{"formula": "CuSe2", "sg": "No. 58", "case": "(010) surface plane, 15.3 Å film", "xc": "DFT-r2SCAN", "work function Φ [eV]": 5.2}
{"formula": "2H-SnS2", "sg": "No. 164", "case": "substitutional Sb on the Sn site, under -2.4% of biaxial strain in the (0001) plane, 1 in 9", "xc": "PBE+D3(BJ)", "substitution energy [eV]": 1.1}
{"formula": "HfSSe", "sg": "No. 12", "case": "2D sheet, 1 layer", "xc": "PET-MAD-S 1.6+D3(BJ) (machine-learned potential)", "cleaving energy [J m-2]": 0.3}
{"formula": "rock-salt CaO", "sg": "Fm-3m", "xc": "DFT (LDA)", "formation enthalpy [eV atom⁻¹]": -3.3, "measured": "formation enthalpy -634.9 kJ/mol (cubic, 298 K)"}